compound & symmetry & case & theory & result \\
\hline
CaMnSi2O6 & R-3 & - & HSE06 & maximum phonon frequency at Γ (simulation cell) 1097 cm⁻¹; maximum spin magnetic moment on a single atom 4.498 μ_B \\
trigonal ZrNb$_3$C$_2$N$_2$ & P3m1 & on the lattice of TaNb3C2N2 & PBEsol & electronic density of states near the Fermi level (within about 0.2 eV) 0.589 states/eV per atom \\